Relaxed structures from a DFT study of dicobalt hexacarbonyl tert-butylacetylene adsorbed on Si(111), with one Cl on each top Si atom

They can include metastable forms and reference structures, such as a clean host or a free molecule. Learned potentials proposed many of the starting structures, and made any amorphous part.

A slab (C12Cl9Co2H19O6Si54), relaxed in r2SCAN+rVV10 with the first 27 atoms held:
102
Lattice="11.531 0 0 -5.7655 9.9862 0 0 0 35" pbc="T T F"
H 1.921 1.11 5
H 5.765 1.11 5
H 9.609 1.11 5
H 0 4.439 5
H 3.843 4.439 5
H 7.687 4.439 5
H -1.922 7.767 5
H 1.921 7.767 5
H 5.765 7.767 5
Si 1.922 1.11 6.495
Si 5.766 1.11 6.495
Si 9.609 1.11 6.495
Si 0 4.438 6.495
Si 3.844 4.438 6.495
Si 7.687 4.438 6.495
Si -1.922 7.767 6.495
Si 1.922 7.767 6.495
Si 5.766 7.767 6.495
Si 0 0 7.28
Si 3.844 0 7.28
Si 7.687 0 7.28
Si -1.922 3.329 7.28
Si 1.922 3.329 7.28
Si 5.766 3.329 7.28
Si -3.844 6.657 7.28
Si 0 6.657 7.28
Si 3.844 6.657 7.28
Si 0 0.001 9.628
Si 3.844 0.003 9.627
Si 7.687 0 9.628
Si -1.922 3.331 9.629
Si 1.925 3.329 9.627
Si 5.763 3.328 9.626
Si -3.842 6.657 9.629
Si -0.001 6.657 9.629
Si 3.844 6.658 9.628
Si 0.003 2.221 10.41
Si 3.845 2.22 10.422
Si 7.686 2.22 10.41
Si -1.921 5.548 10.42
Si 1.923 5.546 10.413
Si 5.766 5.546 10.411
Si -3.841 8.878 10.412
Si -0.001 8.877 10.413
Si 3.844 8.877 10.415
Si 0.005 2.224 12.763
Si 3.846 2.221 12.782
Si 7.682 2.225 12.763
Si -1.922 5.548 12.777
Si 1.921 5.543 12.767
Si 5.767 5.542 12.764
Si -3.837 8.879 12.765
Si -0.005 8.878 12.766
Si 3.843 8.877 12.772
Si 1.921 1.11 13.543
Si 5.77 1.108 13.548
Si 9.609 1.119 13.515
Si 0 4.439 13.549
Si 3.844 4.443 13.549
Si 7.688 4.439 13.549
Si -1.921 7.767 13.549
Si 1.916 7.763 13.525
Si 5.773 7.763 13.518
Cl 1.909 1.107 15.607
Cl 5.785 1.1 15.611
Cl 9.602 1.169 15.58
Cl 0.014 4.436 15.608
Cl 7.678 4.431 15.606
Cl 3.845 4.458 15.612
Cl 1.887 7.745 15.588
Cl 5.808 7.734 15.582
Cl -1.915 7.777 15.608
H 3.861 8.906 17.05
H -0.247 1.438 17.983
H -4.693 9.202 17.951
C 3.822 8.889 18.124
O 7.963 2.275 18.422
O 1.659 5.684 18.443
O -0.033 8.543 18.442
O 5.989 5.838 18.459
C 8.117 1.213 18.82
C 2.482 6.377 18.83
C 5.132 6.49 18.846
C 0.971 8.933 18.826
C -4.597 9.294 19.035
C -0.111 1.455 19.067
C 4.48 9.282 19.223
H 0.822 1.98 19.285
H -3.688 9.861 19.252
Co 3.782 7.446 19.418
Co 2.535 9.561 19.408
H -0.929 2.022 19.513
H -4.48 8.296 19.461
C 11.485 0.03 19.64
C 0.096 0.092 21.159
C 3.891 7.187 21.179
C 2.359 9.804 21.167
H 1.006 0.632 21.427
H 10.78 0.609 21.613
H 5.924 9.077 21.587
O 3.961 7.025 22.307
O 2.25 9.96 22.293

A slab (C12Cl9Co2H19O6Si54), relaxed in r2SCAN+rVV10 with the first 27 atoms held:
102
Lattice="11.531 0 0 -5.7655 9.9862 0 0 0 35" pbc="T T F"
H 1.921 1.11 5
H 5.765 1.11 5
H 9.609 1.11 5
H 0 4.439 5
H 3.843 4.439 5
H 7.687 4.439 5
H -1.922 7.767 5
H 1.921 7.767 5
H 5.765 7.767 5
Si 1.922 1.11 6.495
Si 5.766 1.11 6.495
Si 9.609 1.11 6.495
Si 0 4.438 6.495
Si 3.844 4.438 6.495
Si 7.687 4.438 6.495
Si -1.922 7.767 6.495
Si 1.922 7.767 6.495
Si 5.766 7.767 6.495
Si 0 0 7.28
Si 3.844 0 7.28
Si 7.687 0 7.28
Si -1.922 3.329 7.28
Si 1.922 3.329 7.28
Si 5.766 3.329 7.28
Si -3.844 6.657 7.28
Si 0 6.657 7.28
Si 3.844 6.657 7.28
Si 0 0.001 9.629
Si -1.92 3.327 9.629
Si 1.921 3.328 9.629
Si 5.766 3.328 9.629
Si -3.843 6.657 9.629
Si 0.001 6.659 9.628
Si 3.844 6.657 9.629
Si -1.919 9.985 9.628
Si 1.92 9.984 9.627
Si 0.001 2.218 10.421
Si 3.844 2.216 10.413
Si 7.688 2.216 10.412
Si -1.919 5.548 10.412
Si 1.921 5.548 10.413
Si 5.766 5.547 10.417
Si -3.841 8.877 10.412
Si 0.001 8.876 10.423
Si 3.842 8.877 10.411
Si 0 2.218 12.778
Si 3.843 2.213 12.768
Si 7.689 2.211 12.765
Si -1.915 5.548 12.765
Si 1.917 5.548 12.768
Si 5.765 5.546 12.774
Si -3.839 8.879 12.766
Si 0.002 8.877 12.783
Si 3.839 8.88 12.765
Si 5.766 1.113 13.55
Si 3.837 4.433 13.527
Si 7.695 4.432 13.519
Si -1.922 7.764 13.544
Si 1.926 7.764 13.55
Si 5.765 7.774 13.519
Si 1.922 1.108 13.55
Si 9.61 1.108 13.551
Si 0.001 4.436 13.55
Cl 1.935 1.106 15.61
Cl 5.768 1.127 15.613
Cl 9.6 1.101 15.608
Cl 0.007 4.446 15.609
Cl 3.807 4.414 15.59
Cl 7.732 4.403 15.584
Cl -1.93 7.756 15.609
Cl 1.941 7.756 15.613
Cl 5.757 7.818 15.584
H 5.783 5.551 17.062
H -4 7.976 17.939
H -2.74 5.719 18.023
C 5.746 5.531 18.137
O 7.87 2.457 18.443
O 1.889 5.245 18.443
O 3.534 2.36 18.458
O 4.17 8.928 18.459
C 4.37 3.038 18.845
C 7.023 3.115 18.84
C 2.898 5.616 18.833
C 4.31 7.862 18.849
C -3.888 8.033 19.023
C -2.662 5.857 19.104
C 6.41 5.913 19.236
H -2.948 8.544 19.244
H -1.747 6.415 19.312
Co 5.69 4.086 19.427
Co 4.47 6.216 19.424
H -4.702 8.637 19.427
H -2.576 4.877 19.575
C 7.66 6.631 19.652
C 5.812 3.819 21.186
C 4.295 6.444 21.185
C -3.762 6.75 21.171
H -2.838 7.267 21.439
H 7.784 5.766 21.642
H 6.932 7.316 21.581
O 5.894 3.651 22.313
O 4.188 6.588 22.313

A slab (C12Cl9Co2H19O6Si54), relaxed in r2SCAN+rVV10 with the first 27 atoms held:
102
Lattice="11.531 0 0 -5.7655 9.9862 0 0 0 35" pbc="T T F"
H 1.921 1.11 5
H 5.765 1.11 5
H 9.609 1.11 5
H 0 4.439 5
H 3.843 4.439 5
H 7.687 4.439 5
H -1.922 7.767 5
H 1.921 7.767 5
H 5.765 7.767 5
Si 1.922 1.11 6.495
Si 5.766 1.11 6.495
Si 9.609 1.11 6.495
Si 0 4.438 6.495
Si 3.844 4.438 6.495
Si 7.687 4.438 6.495
Si -1.922 7.767 6.495
Si 1.922 7.767 6.495
Si 5.766 7.767 6.495
Si 0 0 7.28
Si 3.844 0 7.28
Si 7.687 0 7.28
Si -1.922 3.329 7.28
Si 1.922 3.329 7.28
Si 5.766 3.329 7.28
Si -3.844 6.657 7.28
Si 0 6.657 7.28
Si 3.844 6.657 7.28
Si 0.001 -0.001 9.629
Si 3.843 0 9.63
Si 7.686 -0.001 9.629
Si -1.922 3.329 9.629
Si 1.923 3.329 9.629
Si 5.764 3.329 9.629
Si -3.845 6.659 9.629
Si 0 6.659 9.629
Si 3.843 6.658 9.624
Si 0.001 2.219 10.414
Si 3.844 2.218 10.42
Si 7.686 2.219 10.413
Si -1.922 5.549 10.413
Si 1.924 5.549 10.411
Si 5.763 5.549 10.412
Si -3.843 8.877 10.421
Si -0.001 8.877 10.421
Si 3.843 8.874 10.411
Si 0.002 2.218 12.769
Si 3.844 2.22 12.778
Si 7.683 2.22 12.768
Si -1.924 5.551 12.767
Si 1.927 5.553 12.764
Si 5.757 5.553 12.765
Si -3.844 8.876 12.779
Si -0.001 8.877 12.779
Si 3.842 8.87 12.764
Si 1.922 1.11 13.548
Si 9.607 1.103 13.519
Si 0.005 4.443 13.52
Si 3.842 4.439 13.549
Si 7.68 4.443 13.524
Si 5.764 7.768 13.548
Si 5.766 1.11 13.552
Si -1.922 7.766 13.552
Si 1.921 7.767 13.551
Cl 1.915 1.115 15.613
Cl 5.779 1.118 15.615
Cl 9.6 1.062 15.584
Cl 3.848 4.438 15.608
Cl 0.037 4.469 15.585
Cl 7.649 4.463 15.586
Cl -1.92 7.748 15.615
Cl 1.919 7.768 15.608
Cl 5.767 7.762 15.607
H 9.604 3.329 17.071
H -0.246 0.877 18.018
H 1.07 3.095 18.026
C 9.562 3.367 18.145
O 0.196 6.423 18.44
O 7.389 6.58 18.423
O 7.936 0.01 18.462
O 5.697 3.722 18.457
C 6.703 3.338 18.842
C -0.665 5.78 18.833
C -3.318 5.892 18.816
C 8.088 1.074 18.856
C -0.127 0.849 19.103
C 1.142 3.002 19.112
H 0.805 0.328 19.332
H 2.049 2.442 19.348
C -1.318 2.994 19.254
Co 8.267 2.717 19.432
Co -2.017 4.831 19.416
H 10.581 0.275 19.53
H 1.243 4 19.542
C -0.079 2.269 19.689
C 0.037 2.198 21.21
C 8.082 2.497 21.192
C -1.908 5.113 21.174
H 0.947 1.665 21.49
H -0.812 1.668 21.645
H 0.08 3.197 21.647
O 7.966 2.357 22.32
O -1.839 5.289 22.3

A slab (C12Cl9Co2H19O6Si54), relaxed in r2SCAN+rVV10 with the first 27 atoms held:
102
Lattice="11.531 0 0 -5.7655 9.9862 0 0 0 35" pbc="T T F"
H 1.921 1.11 5
H 5.765 1.11 5
H 9.609 1.11 5
H 0 4.439 5
H 3.843 4.439 5
H 7.687 4.439 5
H -1.922 7.767 5
H 1.921 7.767 5
H 5.765 7.767 5
Si 1.922 1.11 6.495
Si 5.766 1.11 6.495
Si 9.609 1.11 6.495
Si 0 4.438 6.495
Si 3.844 4.438 6.495
Si 7.687 4.438 6.495
Si -1.922 7.767 6.495
Si 1.922 7.767 6.495
Si 5.766 7.767 6.495
Si 0 0 7.28
Si 3.844 0 7.28
Si 7.687 0 7.28
Si -1.922 3.329 7.28
Si 1.922 3.329 7.28
Si 5.766 3.329 7.28
Si -3.844 6.657 7.28
Si 0 6.657 7.28
Si 3.844 6.657 7.28
Si 0 0 9.63
Si 3.844 0 9.629
Si 7.689 -0.001 9.63
Si -1.92 3.332 9.627
Si 1.922 3.329 9.629
Si 5.767 3.33 9.629
Si -3.842 6.657 9.629
Si -0.001 6.655 9.627
Si 3.844 6.659 9.63
Si 0 2.22 10.414
Si 3.844 2.22 10.415
Si 7.691 2.22 10.411
Si -1.921 5.548 10.422
Si 1.922 5.549 10.414
Si 5.768 5.549 10.415
Si -3.843 8.875 10.415
Si 0.001 8.873 10.412
Si 3.845 8.876 10.422
Si -0.003 2.223 12.769
Si 3.841 2.222 12.771
Si 7.695 2.223 12.764
Si -1.921 5.548 12.781
Si 1.918 5.551 12.768
Si 5.771 5.551 12.77
Si -3.843 8.873 12.771
Si 0.001 8.87 12.765
Si 3.846 8.876 12.781
Si 1.917 1.108 13.53
Si 5.772 1.107 13.509
Si 9.611 1.11 13.55
Si 3.845 4.446 13.53
Si 7.688 4.437 13.549
Si -1.921 7.769 13.55
Si 1.923 7.767 13.549
Si 0.003 4.438 13.551
Si 5.769 7.766 13.553
Cl 1.897 1.104 15.597
Cl 5.801 1.094 15.577
Cl 9.614 1.125 15.612
Cl 0.014 4.433 15.609
Cl 7.676 4.43 15.61
Cl 3.84 4.469 15.596
Cl -1.925 7.78 15.611
Cl 1.914 7.756 15.611
Cl 5.784 7.757 15.614
H 3.891 2.199 17.147
H 6.867 1.988 18.1
H -0.239 9.702 18.081
C 3.845 2.231 18.222
O -0.004 2.577 18.493
O 6.021 5.253 18.499
O 1.681 5.433 18.506
O -3.532 8.86 18.515
C 0.993 2.196 18.903
C 5.161 4.62 18.909
C 2.505 4.749 18.907
C -3.388 9.919 18.921
C 6.954 1.851 19.18
C -0.09 9.679 19.163
C 4.496 1.846 19.329
H 7.859 1.273 19.38
H 0.847 9.158 19.369
Co 2.552 1.574 19.507
Co 3.806 3.684 19.503
H 7.071 2.831 19.644
H -0.902 9.104 19.611
C 5.734 1.112 19.753
C 5.857 1.028 21.272
C 2.367 1.348 21.267
C 3.928 3.959 21.262
H 6.768 0.491 21.544
H 5.009 0.497 21.707
H 5.905 2.023 21.717
O 2.255 1.206 22.395
O 4.013 4.129 22.388

A slab (C12Cl9Co2H19O6Si54), relaxed in r2SCAN+rVV10 with the first 27 atoms held:
102
Lattice="11.531 0 0 -5.7655 9.9862 0 0 0 35" pbc="T T F"
H 1.921 1.11 5
H 5.765 1.11 5
H 9.609 1.11 5
H 0 4.439 5
H 3.843 4.439 5
H 7.687 4.439 5
H -1.922 7.767 5
H 1.921 7.767 5
H 5.765 7.767 5
Si 1.922 1.11 6.495
Si 5.766 1.11 6.495
Si 9.609 1.11 6.495
Si 0 4.438 6.495
Si 3.844 4.438 6.495
Si 7.687 4.438 6.495
Si -1.922 7.767 6.495
Si 1.922 7.767 6.495
Si 5.766 7.767 6.495
Si 0 0 7.28
Si 3.844 0 7.28
Si 7.687 0 7.28
Si -1.922 3.329 7.28
Si 1.922 3.329 7.28
Si 5.766 3.329 7.28
Si -3.844 6.657 7.28
Si 0 6.657 7.28
Si 3.844 6.657 7.28
Si 7.689 -0.001 9.63
Si -1.922 3.329 9.629
Si 1.923 3.329 9.628
Si 5.769 3.328 9.628
Si -3.84 6.655 9.625
Si 0.001 6.658 9.629
Si 3.846 6.658 9.629
Si -5.765 9.984 9.629
Si -1.92 9.984 9.628
Si 0.001 2.219 10.411
Si 3.847 2.218 10.411
Si 7.689 2.217 10.419
Si -1.92 5.547 10.417
Si 1.924 5.548 10.413
Si 5.771 5.548 10.411
Si -3.841 8.871 10.409
Si 0.002 8.876 10.419
Si 3.845 8.876 10.419
Si -0.003 2.218 12.764
Si 3.851 2.219 12.765
Si 7.69 2.217 12.776
Si -1.921 5.548 12.774
Si 1.924 5.55 12.768
Si 5.777 5.55 12.765
Si -3.84 8.866 12.762
Si 0.003 8.876 12.776
Si 3.845 8.875 12.776
Si 1.924 1.102 13.506
Si 5.768 1.108 13.549
Si 9.613 1.107 13.548
Si 0.004 4.437 13.533
Si 3.854 4.442 13.52
Si 7.692 4.434 13.55
Si -1.917 7.766 13.549
Si 5.768 7.766 13.546
Si 1.924 7.765 13.55
Cl 1.921 1.063 15.572
Cl 5.757 1.121 15.611
Cl 9.621 1.118 15.608
Cl 0.003 4.439 15.6
Cl 7.691 4.426 15.61
Cl 3.885 4.465 15.585
Cl -1.911 7.767 15.611
Cl 1.922 7.755 15.609
Cl 5.765 7.764 15.608
H 2.054 3.236 17.128
H 3.464 0.586 17.976
H 0.85 0.475 18.178
C 2.085 3.281 18.202
O 5.834 3.161 18.436
O 3.563 6.86 18.447
O 0.262 6.676 18.531
O -1.583 2.748 18.566
C 4.829 3.521 18.847
C 3.454 5.795 18.847
C 0.497 5.63 18.929
C -0.617 3.219 18.957
C 3.498 0.468 19.061
C 1.002 0.351 19.252
C 2.162 2.524 19.305
H -2.224 9.386 19.288
H 4.417 0.926 19.43
Co 0.853 3.985 19.519
Co 3.302 4.125 19.454
H -4.664 9.27 19.462
C 2.262 1.089 19.733
H 0.114 0.716 19.77
C 2.383 0.953 21.249
C 3.624 4.197 21.207
C 0.595 4.004 21.284
H -3.334 9.884 21.526
H 3.286 1.443 21.616
H 1.522 1.395 21.753
O 3.825 4.24 22.33
O 0.432 4.011 22.415
